Calculated properties

amorphous oxide of Ga and Zn in the atomic ratio 1:1, O atom (neighbours Ga at 1.84 Å (which has 4 O), Zn at 1.97 Å (4 O), Zn at 2.02 Å (3 O), Zn at 2.18 Å (4 O); 2.63 Å from the defect) at an O vacancy holding one H (charge 0; as H on metal; the missing O was bonded to 1 Ga and 3 Zn; nearest metals Zn at 1.7 Å, Zn at 2.0 Å, Ga at 2.2 Å, Zn at 2.7 Å and Zn at 3.0 Å) by HSE06 on r²SCAN geometries (remark: a learned potential made the glass; it may ionize in a larger cell; this form is never the stable one in HSE06) → l = 0 component of the spin population in the atom's PAW augmentation sphere 0.011 electrons, l = 1 projected spin population in the atom's PAW augmentation sphere 0.038 electrons
Hf(CH₃NCH₂)* → Hf* + CH₃NCH₂* step on a HfSi(210) surface (b < c < a) terminated by Si by RPBE//rev-vdW-DF2 (remark: the saddle has no imaginary mode on a rigid slab) → ETS − EIS, with the adsorbed reactant as initial state 1.75 eV
OH-terminated α-cristobalite SiO₂(101) with 4.9 single Si-OH groups per nm², loss peak (mostly the bend of OH bonded to Hf and Si) in the infrared difference spectrum (after less before, reacting groups only, field normal to the surface, 20 cm-1 line width) of the step O-HfBr3* + H2O → O-HfBr2(OH)* + HBr (earlier: HfBr4 binds at O-H and loses Br as HBr), slab model with a cell area of 1.6 nm² by r²SCAN+rVV10 (remark: not checked against measurements; the product may have lower forms) → per-cell reduction in infrared intensity IIR, from peak height as a single-line equivalent 130 km/mol
reaction Zr(MeCp)2* → Zr(cyclo[C(CH2)CHCHCHCH])(MeCp)* + H* on Si-terminated ZrSi2(021) (axes c < a < b) by harmonic transition-state theory on optB88-vdW//rev-vdW-DF2 (remark: the same calculation in rev-vdW-DF2 missed its lab check on barriers) → base-10 logarithm of the forward reaction rate constant in s⁻¹ at 200 °C -0.3, base-10 logarithm of the forward reaction rate constant in s⁻¹ at 300 °C 1.8, base-10 logarithm of the forward reaction rate constant in s⁻¹ at 400 °C 3.3, log10 kb (s⁻¹ per site, unit coverages) at 300 °C -0.3